DFT results

compound	symmetry	functional	calculated minimum direct band gap [eV]	calculated band gap including spin-orbit coupling [eV]	calculated direct gap E<sub>g</sub>,dir with spin-orbit coupling included [eV]
KY(TeO<sub>3</sub>)<sub>2</sub>	Pnma	HSE06	4.23	4.23	4.23